Calculated properties

formula & symmetry & theory & result \\
\hline
rhombohedral Zn$_{3}$InAlO$_{6}$ & R3m, No. 160 & AMSET without the carriers' screening of phonons (r2SCAN's bands fitted to HSE06's, with spin-orbit coupling) & polar optical phonon (POP) fraction of intrinsic electron scattering at 900 K 98 %; AMSET n-type PF_best/PF_worst at 900 K and the optimal doping for the best axis 9.6; AMSET-calculated best-axis power factor (PF) at 900 K, maximized over electron concentration 3.0 μW/(cm K²); n-type electrical conductivity from AMSET at a carrier density of 10¹⁹ cm⁻³ and T = 900 K 21 S/cm; μ$_{n}$ from AMSET at 900 K and 10¹⁹ electrons/cm³ 13 cm²/(V s) \\
tetragonal Ag$_{2}$AlBSe$_{4}$ & I$\bar{4}$, No. 82 & AMSET without the carriers' screening of phonons (r2SCAN's bands fitted to HSE06's, with spin-orbit coupling) & n-type carrier mobility at 600 K computed with AMSET 117 cm²/(V s); S (AMSET, n$_{e}$ = 10¹⁹ cm⁻³, T = 600 K) -177 uV/K; electron mobility μ$_{e}$ at 600 K along the second-highest-mobility axis (AMSET) 110 cm²/(V s); polar optical phonon scattering rate of electrons in the pure crystal at 600 K 66.0 per ps; polar optical phonon (POP) fraction of intrinsic electron scattering at 600 K 81 %; n-type electrical conductivity from AMSET at a carrier density of 10¹⁹ cm⁻³ and T = 600 K 146 S/cm \\
DyOF & R-3m & r2SCANh & high-frequency relative permittivity 3.15; lowest zone-center optical phonon frequency 105 cm-1; maximum zone-center phonon frequency with LO-TO splitting 593 cm-1 \\
Nd3NiTe & P21/m & DFT (r2SCAN) & density ρ 7.15 g/cm3; decomposition energy ΔE$_{d}$ (compound minus competing phases) 31 meV per atom; DOS at the Fermi level 0.94 per eV per atom \\